Calculations on SnTe4V (P3m1, No. 156) with LDA yield a magnetization M of 0.24 Bohr magnetons per atom.

Calculations on Hf2SSe3 (P3m1, No. 156) with PBE+D3(BJ) yield a lowest optical phonon frequency at Γ (imaginary shown as negative) of 23.62 cm^-1.

With PBE, we obtain for a sheet of Sb2SSeTe (+4.5% biaxial strain in its plane) (remark: without LO-TO splitting) a highest optical phonon frequency at Γ of 202 cm^-1.

Calculations on N2TaW (P3m1, No. 156) with PET-OMat-S (machine-learned potential) yield a formation energy from the elements of -0.42 eV per atom.